First-principles data

At the rev-vdW-DF2 level, atomic C adsorbed on Ru(0001) precovered with 11.8 F per nm² (1.02 nm² cell) shows a q_ads (Bader) of -0.47 e, a work function change upon adsorption, ΔΦ of 0.12 eV and a wavenumber of the stiffest harmonic adsorbate mode of 567 cm-1.

At the ωB97M-V/SMD//B3LYP-D4 with 12 explicit outer waters level, VO2(C4H6O6)(H2O)3⁺ (aq) (octahedral, singlet, ligand bound by 1 carboxyl O, protonated at alcohol O ×2 and carboxyl O ×2; ligand, in any protonation state: L-tartrate) shows a combined IAO charge of all outer-sphere H2O molecules of 0.50 e.

At the RPBE//r²SCAN+rVV10 level, the reaction Y(acac)2* + F* + Hacac(g) → Y(acac)3* + HF(g) at a top Y atom (originally bonded to 3 O and 3 F) on F-covered bixbyite Y2O3(111) with 3.1 F atoms per nm² (simulation cell with a 1.94 nm² cross-section parallel to the surface) (remark: not checked against measurements; a state may be metastable) shows a ΔE_uptake of the ligand of 1.49 eV.

At the transition-state theory on r²SCAN+rVV10 level, H2 adsorbed on a full inhibitor layer of (diethylamino)trimethylsilane (bound by SiMe3(NEt2) + H* → SiC3H9* + C4H11N; 0.7 per nm²) on methylated a-SiO2 representing SiOCH, with surface densities of 2.8 nm⁻² for Si-CH3 and 1.4 nm⁻² for OH (cell footprint 1.45 nm²) (remark: this method missed its lab check on layers' densities and losses; one patch of a glass that a learned potential made; the slab may have a lower form) shows a log10(ν_des / s⁻¹) for desorption of the intact molecule at 250 °C of 12.7, a lg(k_des/s⁻¹), molecular desorption, T = 250 °C of 13.0, a lg(k_des/s⁻¹), molecular desorption, T = 350 °C of 12.9 and a lg(k_des/s⁻¹), molecular desorption, T = 450 °C of 12.9.